First-principles data

Task: estimate the r²SCAN+rVV10 result for (NH4)3CsGe4Br12 (space group R3).
Answer: average volume per atom 21 Å³/atom

Q: What does r²SCAN+rVV10 give for the (011) surface of MgGaSbSe (space group Pmm2)?
A: The specific surface energy is 0.8 J/m2.

Q: What does r2SCAN meta-GGA give for NiPd3O8 (space group R-3m)?
A: The crystallographic density Dx is 5.71 g cm⁻³, the energy above the convex hull of competing phases is 27 meV atom⁻¹ and the E_coh is 3.84 eV/atom.

Q: What does HSE06 hybrid DFT give for Cs16Pb4Hf3O12 (space group P-43n)?
A: The net magnetic moment μ is 0.0 μB/atom.

Q: What does HSE06 hybrid DFT give for ordered Sr0.5Ca0.5S (space group R-3m) (temperature: 300)?
A: The κL,c (300 K, BTE, HSE06) is 7.06 W/m·K.

Task: estimate the HSE06 hybrid DFT result for LiGaAs4 (space group P21/c).
Answer: computed Eg (direct) 1.62 eV

Task: estimate the Meep, on r²SCAN+rVV10 with the gap of HSE06 result for La2Bi12O14(TeO3)4TeSe2 (space group Fmm2).
Answer: wire-grid extinction ratio (ER) at λ = 248 nm 58.9 dB and 248 nm transmittance as a wire-grid polarizer 41 %

Task: estimate the r²SCAN+rVV10 result for Bi4NiNb6Te10 (space group I-43m).
Answer: average volume per atom 24 Å³/atom

Task: estimate the r²SCAN+U result for SrMn(CO3)2 (space group P63/m).
Answer: largest local moment 4.29 μ_B, volume magnetization μ0M 0.00 T and energy change from FM to the most stable non-FM ordering -4 meV per magnetic atom

Task: estimate the r²SCAN+U result for CuRhO2 (space group P63/mmc) (temperature: 500).
Answer: largest principal value of the r2SCAN+U BTE lattice thermal conductivity tensor at 500 K 40.04 W/m·K, average lattice thermal conductivity of the isotopically pure crystal at 500 K (BTE, r2SCAN+U) 40.13 W/m·K, four-phonon contribution to the total scattering rate of heat-carrying phonons at 500 K (BTE, r2SCAN+U) 21.8 %, mean free path at which the normalized cumulative κph reaches 0.5 at 500 K in r²SCAN+U BTE calculations 44.4 nm, κph,a (500 K, r2SCAN+U BTE) 39.33 W/m·K and b-axis κL at 500 K from the phonon BTE with r2SCAN+U 39.33 W/m·K

Task: estimate the r2SCAN meta-GGA result for Zr5Sb3 (space group P63/mcm) (remark: the magnetic order is undecided).
Answer: largest local moment 0.22 μ_B, volume magnetization μ0M 0.09 T, abs((N_↑ − N_↓)/(N_↑ + N_↓)) at EF 23 % and energy change from FM to the most stable non-FM ordering 2 meV per magnetic atom

Q: What does r2SCAN meta-GGA give for NaNi4O5 (space group C2/m)?
A: The computed energy band gap is 0.0 eV.